DFT results

formula & system & functional & remark & 0 K thermochemical threshold energy [eV] \\
\hline
gas-phase dissociative ionization e⁻ + BMe(AsH3) → B(AsH3) + CH3⁺ + 2 e⁻ & - & r2SCAN-D4//ωB97X-D3(BJ) & not checked against measurements; a ground state's spin is unsure & 13.57 \\
Cl-atom loss on electron ionization of gaseous GeCl3(OAc) (products: GeCl2(OAc)⁺ + Cl + 2 e⁻) & - & B2GP-PLYP-D3(BJ)//ωB97X-D3(BJ) & not checked against measurements & 10.93 \\
gas-phase dissociative electron attachment e⁻ + Mg(vinyl)Cl → Mg(vinyl) + Cl⁻ & - & B2GP-PLYP-D3(BJ)//ωB97X-D3(BJ) & not checked against measurements & 1.31 \\
dissociative electron capture by Co(CO)(NO)(PF3) in the gas phase giving Co(CO)(PF3) + NO⁻ & - & ωB97M-V//ωB97X-D3(BJ) & not checked against measurements; the double hybrid and the other functionals disagree; spin-contaminated & 1.58 \\
electron-induced dipolar dissociation of gaseous AlBr3(C2H4) into Br⁻ and AlBr2(C2H4)⁺ & - & ωB97M-V//ωB97X-D3(BJ) & not checked against measurements & 7.43 \\
gas-phase dissociative ionization e⁻ + HCOOMe → CH3OCO + H⁺ + 2 e⁻ & parent molecule: methyl formate & PBE0-D3(BJ)//ωB97X-D3(BJ) & - & 17.72 \\
loss of neutral NCO on electron ionization of gas-phase In(NCO) to leave In⁺ and 2 free electrons & - & B2GP-PLYP-D3(BJ)//ωB97X-D3(BJ) & not checked against measurements & 10.06 \\
RuI(CO)⁻ formation by electron attachment to gas-phase RuI2(CO) with loss of a neutral iodine atom & - & r2SCAN-D4//ωB97X-D3(BJ) & not checked against measurements & 0.00 \\
gas-phase dissociative electron attachment e⁻ + NiCl2(cod) → NiCl(cod)⁻ (rearranged) + Cl & cod: 1,5-cyclooctadiene & ωB97M-V//ωB97X-D3(BJ) & not checked against measurements; the double hybrid and the other functionals disagree & 2.16 \\
electron-induced dipolar dissociation of gaseous MoClI into I⁻ and MoCl⁺ & - & B2GP-PLYP-D3(BJ)//ωB97X-D3(BJ) & not checked against measurements & 7.88 \\
the gas-phase dissociative ionization e⁻ + GaBr2I → GaBr2⁺ + I + 2 e⁻ & - & B2GP-PLYP-D3(BJ)//ωB97X-D3(BJ) & not checked against measurements & 10.66 \\
the gas-phase ion-pair formation e⁻ + Ir(C5Me5)(C2H4) → Ir(C2H4)⁺ + C5Me5⁻ + e⁻ & - & PBE0-D3(BJ)//ωB97X-D3(BJ) & not checked against measurements & 10.33 \\
electron-induced dipolar dissociation of gaseous PCl4 into Cl⁻ and PCl3⁺ & - & CCSD(T)//ωB97X-D3(BJ) & not checked against measurements & 7.10 \\
the gas-phase dissociative ionization e⁻ + Ru(CO)2(CNMe) → Ru(CO)(CNMe)⁺ + CO + 2 e⁻ & CNMe: methyl isocyanide & PBE0-D3(BJ)//ωB97X-D3(BJ) & not checked against measurements & 8.31 \\
the gas-phase dissociative electron attachment e⁻ + SiH3(nPr) → SiH2(nPr)⁻ + H & - & B2GP-PLYP-D3(BJ)//ωB97X-D3(BJ) & not checked against measurements & 2.74 \\
gas-phase ion-pair formation e⁻ + Te(tBu) → Te⁻ + tBu⁺ + e⁻ & - & B2GP-PLYP-D3(BJ)//ωB97X-D3(BJ) & not checked against measurements & 6.86 \\